| Formula | System | Functional | Remark | Molecular adsorption energy (negative if bound) [eV] |
|---|---|---|---|---|
| β-phase Si3N4(0001) covered by 6.0 OH and 6.0 NH per nm² | HfI4 adsorbed, surface cell area 1.50 nm² | HSE06-D3(BJ)//r2SCAN+rVV10 | not checked against measurements; includes a surface proton's move; the slab has a lower form | -2.00 |